{"formula": "a free-standing (-111) film of 5 cation layers cut from monoclinic (P21/c) HfO2", "case": "with 1 × (O added as a peroxide) on each face per 44 Å² cell", "xc": "r²SCAN+rVV10", "remark": "the same calculation in HSE06 missed its lab check; the k-mesh can miss a band edge", "depth of the bulk valence band maximum below the average of the two surface vacuum levels [eV]": 7.47}
{"formula": "free-standing ZrO₂ slab (parent phase: non-polar orthorhombic Pbcn, orientation: (001), cation layers: 6)", "case": "Miller indices referred to a 5.0 × 5.6 × 5.2 Å cell, 1 H₂O adsorbed per 28 Å² surface cell on each side", "xc": "one-shot HSE06 on r²SCAN+rVV10 orbitals and geometries", "remark": "not checked against measurements; the Pbcn crystal isn't quite a minimum; it may have no barrier to the lower form; sensitive to the arrangement of H; only metastable; the k-mesh can miss a band edge", "E_vac − E_VBM averaged over both surfaces [eV]": 7.35, "E_vac − E_CBM averaged over both faces [eV]": 1.75, "computed band gap (counting any surface states) [eV]": 5.60}